At the PBEsol level, Zr2HfMoC4 (space group P2/m) shows a DOS near EF (about ±0.4 eV) of 0.347 states/eV per atom.
According to GAM, Na substituting for Ca (14-fold site) in Ca5As3 (space group P63/mcm) (1 in 20) has a DOS near EF (about ±0.4 eV) of 0.279 states/eV per atom.
At the r2SCAN level, neutral tin on the indium site in monoclinic Ag-In-Sn compound Ag5InSn (space group #15) (supercell of 28 atoms) shows a DOS near EF (about ±0.4 eV) of 0.258 states/eV per atom.
At the HISS level, bismuth-site indium in trigonal Zr6Bi2As (zirconium bismuth arsenide) (space group #157) (1 in every 6 substituted) shows a DOS near EF (about ±0.4 eV) of 0.500 states/eV per atom.
At the HSE12s level, a neutral zirconium monovacancy (next to 12 Co and 4 Zr) in monoclinic Zr-Nb-Co compound Zr3NbCo8 (space group #8) (supercell of 36 atoms) shows a DOS near EF (about ±0.4 eV) of 0.702 states/eV per atom.
According to r2SCAN, aluminum-site zinc (next to 7 Al, 6 Fe and 1 La) in monoclinic La-Fe-Al compound LaFe5Al7 (space group #5) (1 in every 14 substituted) has a DOS near EF (about ±0.4 eV) of 0.506 states/eV per atom, a spin polarization near EF of -23.16 %, a net magnetic moment of the simulation cell (spin only) of 21.39 μ_B and a highest spin moment of any atom of 2.634 μ_B.
At the HSE06 level, a neutral Ti-on-Mg antisite in MgTi4N5 (space group Immm) (50-atom cell) shows a DOS near EF (about ±0.4 eV) of 0.251 states/eV per atom.
At the r2SCAN+rVV10 level, Mn substituting for Ir in Ti3IrO (space group Cmcm) (1 in 6) shows a DOS near EF (about ±0.4 eV) of 0.585 states/eV per atom.
At the HSE06 level, tetragonal Zr-Zn-Ga compound Zr4ZnGa (space group #97) shows a DOS near EF (about ±0.4 eV) of 0.733 states/eV per atom.
At the PBEsol level, the neutral boron interstitial in tetragonal Ba2CuN2 (barium copper nitride) (space group #139) (supercell of 25 atoms) shows a DOS near EF (about ±0.4 eV) of 0.377 states/eV per atom.
At the vdW-DF2 level, hexagonal Ba-Pd-Ga compound BaPd3Ga2 (space group #191) shows a DOS near EF (about ±0.4 eV) of 0.339 states/eV per atom.
According to r2SCAN, cubic Ti-Co-Pt compound TiCo4Pt (space group #216) (remark: doubtful) has a DOS near EF (about ±0.4 eV) of 1.050 states/eV per atom, a spin polarization near EF of -56.67 % and a highest spin moment of any atom of 1.882 μ_B.
According to HSE06, molybdenum-site vanadium in cubic Mo-Ni compound MoNi5 (space group #216) (25% V substitution) has a DOS near EF (about ±0.4 eV) of 0.575 states/eV per atom.
According to PBEsol, a neutral palladium monovacancy (site 3 of 5) in tetragonal Zr-Pd-Bi compound ZrPd12Bi3 (space group #123) (supercell of 32 atoms) (remark: doubtful: the average over energy may be far from the value at the Fermi level itself, and can even change the other way) has a DOS near EF (about ±0.4 eV) of 0.518 states/eV per atom.
At the HSE06 level, hexagonal Sc3RhAl3Si2 (scandium rhodium aluminum silicide) (space group #189) shows a DOS near EF (about ±0.4 eV) of 0.260 states/eV per atom.
According to LDA, Ni substituting for Sn in A15 Nb3Sn (space group Pm-3n) (1 in 8) has a DOS near EF (about ±0.4 eV) of 1.179 states/eV per atom.